Simulation summary

[transition-state theory on rev-vdW-DF2//r²SCAN+rVV10] Si(110) surface with H termination, reaction Si3H8(g) + H* → Si2H5* + SiH4(g) (exchange with a surface group; the molecule's Si atom gives one of its own H atoms to the leaving group, and takes the surface's) at a surface Si atom, 1.25 nm² cell (remark: not checked against measurements): log10 of the rate of crossing the barrier in s⁻¹ (from the gas at 1 Torr, per free site, 400 °C) = -8.8, log10 of the rate of crossing the barrier in s⁻¹ (from the gas at 1 Torr, per free site, 600 °C) = -6.4, log10 of the rate of crossing the barrier in s⁻¹ (from the gas at 1 Torr, per free site, 800 °C) = -4.8, log10 of the rate of crossing the barrier in s⁻¹ (from the gas at 1 Torr, per free site, 1000 °C) = -3.8, log10 of the rate constant of crossing the barrier in s⁻¹ (from the adsorbed state, 400 °C) = 0.2, log10 of the rate constant of crossing the barrier in s⁻¹ (from the adsorbed state, 600 °C) = 3.0